| Crystal | Space group | System | Method | Remark | Work function [eV] |
|---|---|---|---|---|---|
| GaPdRuHf(100) | No. 119 | 6.3 Å thick | HSEsol | - | 4.23 |
| Pt5W(10-10) | No. 155 | 8.3 Å thick | LDA | - | 5.13 |
| Hf2S3Te | - | Sb substituting for Te in a sheet, 1 in 6 | PBEsol | doubtful | 5.06 |
| TiInAgS3(010) | No. 63 | 7.6 Å thick | r²SCAN | - | 4.39 |
| Sc8Ta | I4/mmm | (001) surface, 6.7 Å film | PBEsol | - | 3.28 |
| alpha-WP2(010) | - | 7.9 Å thick | PBEsol | - | 4.91 |
| CoMn2V(110) | No. 225 | 6.0 Å thick | r²SCAN | doubtful | 4.53 |
| CuWTa2 | - | (110)-oriented film, ~9 Å thick | PBEsol | - | 4.85 |
| Au4Ni(110) | No. 87 | 13.4 Å thick | AM05 | - | 4.95 |
| CsNa2Bi | Fm-3m | (110) surface, 8.6 Å film | TM | - | 2.89 |
| Sn2CuAs3(010) | No. 9 | 18.7 Å thick | optPBE-vdW | - | 4.69 |
| TiAgIn | P63/mmc | (11-20) surface, 9.3 Å film | HSE06 | - | 4.49 |
| CaIn2Ir4Ge4 | - | (001) film, about 13 Å thick (on the ordered crystal's own axes), with Sn for the outermost Ge | PBEsol | - | 4.66 |
| rocksalt ThC(001) | No. 225 | 5.3 Å thick | HSE06 | doubtful | 2.76 |
| InZn3 | - | (001)-oriented film, ~8 Å thick | LDA | - | 4.53 |
| Sc2Ni2Zn | - | (010) film, about 8 Å thick (on the ordered crystal's own axes) | HSE06 | - | 3.43 |
| PbZnCa(10-10) | No. 186 | 12.2 Å thick | r2SCAN-L | doubtful | 3.94 |
| VMo2CrN4 | P-6m2 | (11-20) surface, 6.9 Å film | HSE06 | - | 4.16 |
| Ni4Rh(110) | No. 139 | 3.6 Å thick | HSE12s | doubtful: the run may have ended in a false, metastable or unconverged electronic or spin state | 4.29 |
| Bi2In2Sb2Te9 | - | Sn substituting for Bi in a sheet, 1 in 4 | r²SCAN | - | 5.02 |
| CoBa2N2 | - | (001)-oriented film, film thickness ~13 Å, plane indexed on the ordered lattice, O replacing the outermost N atoms | LDA | doubtful | 1.63 |
| SnPtRuSc(100) | No. 119 | 4.3 Å thick | optB88-vdW | - | 3.92 |
| Ga2Mg5(001) | No. 15 | 6.8 Å thick | HSE06 | - | 3.83 |
| RhBa2(11-20) | No. 164 | 4.4 Å thick | BEEF-vdW | - | 2.23 |
| Zr2AuAl2 | P4/mbm | (100) surface, 9.8 Å film | r2SCAN+SOC | - | 3.81 |
| Y4CTe2(110) | No. 12 | 10.9 Å thick | PBEsol | - | 2.61 |
| NiYbC2(010) | No. 38 | 4.5 Å thick | PBEsol | - | 3.92 |
| Sn2NiPd(11-20) | No. 164 | 8.0 Å thick | vdW-DF3-opt1 | - | 4.66 |
| SnCuBa(100) | No. 129 | 4.7 Å thick | LDA | - | 2.41 |
| Al7Zn2(10-10) | No. 162 | 12.7 Å thick | r²SCAN | - | 4.18 |
| Ga7Cu2Sr3(100) | No. 12 | 13.7 Å thick | HSE06 | - | 3.05 |
| CrPt5 | - | (010) film, about 12 Å thick | PBEsol+SOC | - | 5.42 |